{"compound": "Sn2Si", "space_group": "P-1", "method": "DFT-r2SCAN", "energy of formation [eV per atom]": 0.07}
{"compound": "Zr5Co2Pd13", "space_group": "P4/m", "method": "DFT-r2SCAN", "energy of formation [eV per atom]": -0.70}
{"compound": "ZrO(NO3)2", "space_group": "P-31c", "method": "r2SCAN+rVV10", "energy of formation [eV per atom]": -1.11}
{"compound": "KLaSi", "space_group": "Pmmn", "method": "DFT-r2SCAN", "energy of formation [eV per atom]": -0.52}
{"compound": "Cu2Hg2SiSe5", "space_group": "C2", "method": "r2SCAN+rVV10", "energy of formation [eV per atom]": -0.31}
{"compound": "Zn2In2Se5", "space_group": "C2", "method": "r2SCAN+rVV10", "energy of formation [eV per atom]": -0.75}
{"compound": "Cr5O12", "space_group": "R-3c", "experimental value": "Cr5O12 (Pbcn): formation enthalpy = -2888.9 kJ/mol (298 K)", "method": "r2SCAN+U", "energy of formation [eV per atom]": -1.84}
{"compound": "Mn2MoF7", "space_group": "Cc", "method": "r2SCAN+U", "energy of formation [eV per atom]": -2.83}
{"compound": "Fe5Pt3", "space_group": "Cmmm", "method": "DFT-PBEsol", "energy of formation [eV per atom]": -0.09}
{"compound": "Ca2PdZrO6", "space_group": "P21", "method": "DFT-r2SCAN", "energy of formation [eV per atom]": -2.62}
{"compound": "ZnGe3Sb2", "space_group": "Pmma", "method": "r2SCAN+rVV10", "energy of formation [eV per atom]": 0.01}
{"compound": "LaMnRhO4", "space_group": "P21", "method": "r2SCAN+U", "energy of formation [eV per atom]": -2.28}